Computed values

crystal & symmetry & system & functional & smallest tungsten–tungsten separation at maximum stress between atoms that were neighbours at zero strain [Å] & longest W–W bond length at peak stress (bonds as defined in the unstrained crystal) [Å] \\
\hline
W & Im-3m, No. 229 & uniaxial tension along [100] superimposed on a constant hydrostatic pressure of 8 GPa, other stress components relaxed, stress and strain relative to the hydrostatic state & r²SCAN & 2.79 & 3.61 \\